Simulation summary

1. Sr₂MoReO₆ (Fm-3m): MACE-MPA-0 (machine-learned potential) frequency of the lowest Γ-point optical mode (negative values denote imaginary frequencies) -151.0 cm⁻¹
2. ZnSiN2 (R3m), -0.8% biaxial strain in the (0001) plane: PET-MAD-S 1.6+D3(BJ) (machine-learned potential) frequency of the lowest Γ-point optical mode (negative values denote imaginary frequencies) 179.2 cm⁻¹
3. WTe₂, 2D sheet: PET-OMat-S (machine-learned potential) frequency of the lowest Γ-point optical mode (negative values denote imaginary frequencies) 119.8 cm⁻¹
4. beta-MoGe₂: GGA-PBEsol frequency of the lowest Γ-point optical mode (negative values denote imaginary frequencies) 195.2 cm⁻¹